First-principles data

* dangling bond on an As atom bonded to three Ga, near the HfO₂–GaAs(110) interface, 1.3 Å into the GaAs from interface 1, the upper (110) face of GaAs against HfO2, total charge +1, reaction: As-H + H on an anion → bare As + H2: r2SCAN + harmonic transition-state theory (remark: one path at one site in one model; HSE06 and r2SCAN have different tops; only H's modes are counted; no tunnelling; not checked against measurements) kinetic isotope effect on the forward rate, hydrogen over deuterium (at 125 °C) 3.9, kinetic isotope effect on the forward rate, hydrogen over deuterium (at 400 °C) 2.4
* aqueous oxidation of the Si-Sb bond of Si(OH)3-SbH2 (a cluster model of antimony-doped silicon) by H2O2, with 3 extra water molecules treated explicitly, 1 mol L⁻¹ etchant, oxidation via a multistep mechanism: ωB97M-V/C-PCM//B3LYP-D4 (remark: this method missed its lab check; the change with temperature is unreliable) log10 of the Eyring rate per bond in s⁻¹ (80 °C, 1 mol/L of etchant) -3.4
* aluminum nitride (AlN), Zr at the Al position, charge 0, spin 1/2, about Cs symmetry, nucleus: Al with 4 N at 1.87 to 1.92 Å, 2.95 Å from the atom with the most spin, mean of 2 alike: r2SCAN on HSE06 geometries (remark: the isotropic part lacks core polarization) isotropic ²⁷Al hyperfine coupling a 5.60 MHz, axial ²⁷Al hyperfine coupling b (A∥ = a + 2b) -0.56 MHz
* hafnium orthosilicate (HfSiO₄) (I4₁/amd, #141), Ti at the Hf position, charge +1, spin 1/2, about C1 symmetry, nucleus: O with 1 Si at 1.61 Å, 1 Hf at 2.21 Å and 1 Ti at 2.23 Å, 2.5 Å from the atom with the most spin: PBEsol on HSE06 geometries isotropic ¹⁷O hyperfine coupling a -3.33 MHz, axial ¹⁷O hyperfine coupling b (A∥ = a + 2b) -8.46 MHz, quadrupole coupling eQVzz/h of ¹⁷O 3.89 MHz, net spin on the atom (in its Voronoi cell) 0.052 electrons
* clean monoclinic HfO₂(1̄11) surface, F atom (bonded to Cl, and to Hf of the surface; F-Cl 1.85 Å, F-surface Hf 2.29 Å) of intact adsorbed ClF3, surface coverage 0.76 nm⁻²: r2SCAN ΔSCF on r2SCAN+rVV10 geometries (remark: not checked against measurements; at best metastable, as a reacted form is lower; less sure, as electrons probably drifted into a level that the hole pulls down) core-level F 1s binding-energy shift (relative to F bonded to Cl in gaseous ClF3, 1.71 Å from its heavy neighbour) -2.04 eV, final-state (screening) part of the F 1s shift (relative to F bonded to Cl in gaseous ClF3, 1.71 Å from its heavy neighbour) -2.45 eV
* O interstitial near the HfO₂/GaN(0001) interface, 1.0 Å into the amorphous HfO2 from interface 1, the Ga face, (0001), of GaN against HfO2, bonded to 2 Ga + 1 N at charge +2, bonded to 1 Ga + 2 Hf at charge -2, Fermi level at the VBM of GaN, against O2 molecules: HSE06 hybrid DFT (remark: one site in one model; its depth differs with its charge; not checked against measurements) formation energy (charge +2) -0.38 eV, formation energy (charge +1) 0.28 eV
* aluminum arsenide (AlAs) (F4̄3m, #216), As_Al at the As core of the perfect 60° dislocation, Burgers vector 1/2⟨110⟩, line along ⟨110⟩, glide plane (111), core structure: glide set, with a 5/7 ring and a single period, one defect per 16.1 Å of line: HSE06 on r2SCAN geometries (remark: the same calculation in r2SCAN missed its lab check in Si) binding energy to the dislocation (positive if they attract, charge 0) 0.87 eV
* the reaction Ir(cyclo[C(CH2)CHCHCHCH])* → Ir* + cyclo[C(CH2)CHCHCHCH]* on Ir(211) precovered with 3.7 O per nm², 1.09 nm² cell: rev-vdW-DF2 (remark: this method missed its lab check on clean surfaces' barriers; the barrier may be far too high, as the path may not begin at the reactant's lowest pose; the layer rearranges into a higher form than its reference, and a lower one may exist; DFT didn't follow the whole path) activation barrier from the adsorbed reactant 1.73 eV, reverse activation barrier from the separately adsorbed products 1.30 eV
* clean monoclinic ZrO₂(1̄11) surface, surface O atom (bonded to W of the adsorbate; 2.3 Å above the adsorbate-free surface's top heavy atom) beside the adsorbed product of the step WF5* → WF4* + F* (earlier: WF6 dissociates at its bond to F), surface coverage 0.75 nm⁻²: r2SCAN+rVV10 (remark: the product may have lower forms) bond length O-W (to the adsorbate) 1.68 Å
* Si₃H₈* → SiH₃SiH₂SiH₂* + H* on O-precovered, Si-terminated Mo₃Si(110) (17.0 O/nm²), simulation cell of 1.35 nm² in the surface plane: RPBE//rev-vdW-DF2 (remark: the layer has a lower arrangement that the search missed; the surface itself rearranges; counts from the reactant's rearranged layer; the top may be too high, as its layer is in a higher form than the reactant's; the search may have missed a lower arrangement of the layer; may include a further rebuilding of the surface; a lower path, on which other bonds change too, may exist) energy of the transition state relative to the gas-phase reactant 1.70 eV
* the reaction Al(CH3)3* → Al(CH3)2* + CH3* on Rh(211) precovered with 1.7 hfac per nm², 1.78 nm² cell, hfac: hexafluoroacetylacetonate: rev-vdW-DF2 (remark: the layer has a lower arrangement that the search missed; the layer rearranges into a higher form than its reference, and a lower one may exist; the search may have missed a lower arrangement of the layer) Al-C distance in the transition state (breaking bond) 3.31 Å, magnitude of the transition state's imaginary frequency (rigid slab) 51 cm-1, net Bader charge on the adsorbate in the transition state 1.00 e, zero-point correction to the forward barrier 0.00 eV
* polar orthorhombic ZrO₂ (space group Pca2_1) with 6.25% of the cations replaced by Ge and 6.25% by Sn, no applied stress, random alloy modelled by one Zr₂₈Ge₂Sn₂O₆₄ SQS, single-domain, axis convention: 1 the longest axis, 3 parallel to P on the fluorite-referenced branch: HSE06 hybrid DFT (remark: not checked against measurements; the polar phase is strongly distorted) elastic constant C44 76 GPa, elastic constant C55 8 GPa, elastic constant C66 81 GPa